compound; case; method; remark; shortest Ru-H bond distance [Å]; length of the longest ruthenium–hydrogen bond [Å]; d_min(Ru–Ru) [Å]; longest Ru–Ru bond [Å]; Ru(surface)-C(adsorbate) bond distance [Å]
Ru(0001), with a full layer of H in fcc hollows; "surface Ru atom (bonded to 2 H and 9 Ru, and to C of the adsorbate; 0.1 Å above the adsorbate-free surface's top heavy atom) beside reacted C2H2 (turned into C2H3 (with H from the slab, on Ru)), coverage 0.99 per nm²"; r2SCAN+rVV10; other products may be lower; 1.82; 1.83; 2.66; 2.75; 2.01